Computed values

NH2/H-terminated Si(100)-(2×1) (one of each per dimer, all NH2 on the same side of the dimer row), band of the rock of NH2 bonded to Si (2 modes per cell) at the reacting site after the step N-H* + HfCl4 → N-HfCl3* + HCl, slab model with a cell area of 1.2 nm² | DFT-PBEsol (remark: not checked against measurements; the product may have lower forms) | infrared intensity (per cell, field normal to the surface) 1.9 km/mol
alpha-cristobalite SiO2 (101) surface carrying 4.9 × 10¹⁴ single silanols/cm², band of the skeletal bend at N bonded to two C and Hf (mixed with the Hf-N stretch of N bonded to two C and Hf; the higher in wavenumber of 2 such; one mode per cell) at the reacting site after the step O-H* + Hf(NEtMe)4 → O-Hf(NEtMe)3* + HNEtMe, slab model with a cell area of 1.6 nm² | r2SCAN+rVV10 (remark: not checked against measurements; the product may have lower forms) | infrared intensity (per cell, field normal to the surface) 0.1 km/mol